DFT results

* In2Al5N4As3 (No. 8): r²SCAN V/N 16 Å3/atom